HSE06 on r2SCAN geometries gives an O atom (bonded to 2 In and 2 Zn; 3.70 Å from the defect) at an O vacancy holding two H (charge +2; as one H on metal and a hydroxyl; the missing O was bonded to 2 In and 2 Zn; nearest metals In at 2.0 Å, In at 2.2 Å, Zn at 2.2 Å, Zn at 2.3 Å and Ga at 3.4 Å) in a-InGaZnO4 at a low density of 5.24 g/cm³ (remark: such values missed their lab check; a learned potential made the glass) a ¹⁷O C_Q of 2.71 MHz.